Calculated properties

Ga₇Au₃Yb (#167) by DFT-r2SCAN → worst-axis resistivity scaling figure of merit ρ0 × λ 23.1 ×10⁻¹⁶ Ω m²
Th₂PbK₂Te₆ (#12) by r2SCAN+rVV10 → n(Th 5f) per atom summed over filled states 0.6, VBM-referenced center of mass of the occupied Th 5f partial DOS -0.72 eV, n(Te 5s) per atom summed over filled states 1.7, VBM-referenced center of mass of the occupied Te 5s partial DOS -9.80 eV, n(Te 5p) per atom summed over filled states 4.6, VBM-referenced center of mass of the occupied Te 5p partial DOS -1.31 eV
WLa₂N₄ (#70) by DFT-r2SCAN → C11 185 GPa, C12 61.3 GPa, C13 87.4 GPa, C22 195 GPa, C23 68.2 GPa, C33 277 GPa
Tl₃Cs₂Sb (#15) by DFT-HSE06 → calculated band gap with SOC 0.00 eV
NaCHN₄·H₂O (#51) by r2SCAN+rVV10 → Bader partial charge averaged over Na sites 0.88 e, Bader partial charge averaged over C sites 1.02 e, Bader partial charge averaged over O sites -1.30 e, Bader partial charge averaged over N sites -0.50 e, Bader partial charge averaged over H sites 0.46 e
Zn₃Au₂PtHf₃ (#189) by DFT-r2SCAN → unscreened plasma frequency 3.42 eV, RMS Fermi velocity 3.74 ×10⁵ m/s, ρ0λ product 17.0 ×10⁻¹⁶ Ω m², lowest free-carrier plasma energy 1.79 eV, ħω_p (max) 5.35 eV, resistivity scaling figure of merit ρλ for the best axis 7.23 ×10⁻¹⁶ Ω m²
Y₃Sr₂Te₆ (#12) by r2SCAN+rVV10 → formation energy from the elements -1.8 eV atom⁻¹
C₁₂H₈CdN₈S₂ (#2) by r2SCAN+rVV10 → formation energy from the elements 0.1 eV atom⁻¹
Ag₆CaSr (#25) by DFT-r2SCAN (remark: metallic, and in good metals electrons carry most of the heat) → K/G 2.52, vl 2.94 km s⁻¹, shear-wave speed cs 1.50 km s⁻¹, average acoustic velocity 1.68 km s⁻¹, Debye characteristic temperature 176 K, minimum phonon thermal conductivity 0.41 W/m-K
ZnPtIr₂Mg₂Y₃ (#38) by DFT-r2SCAN → worst-axis resistivity scaling figure of merit ρ0 × λ 25.3 ×10⁻¹⁶ Ω m²
Al₃Y₂Si (#25) by DFT-r2SCAN → ⟨V_Bader⟩(Y) 16.9 Å³, ⟨V_Bader⟩(Al) 16.6 Å³, ⟨V_Bader⟩(Si) 31.9 Å³
LiHF (Fmmm) by r2SCAN+rVV10 shifted to the HSE06 gap → absorption threshold for vertical transitions at α = 1 μm⁻¹ 9.43 eV, calculated absorption edge offset above Eg 0.04 eV, absorption threshold for vertical transitions at α = 10 μm⁻¹ 10.05 eV, 589 nm absorption coefficient due to k-conserving transitions 0.00 per μm, ideal PCE at 0.5 μm absorber thickness (direct transitions only) 0.0 %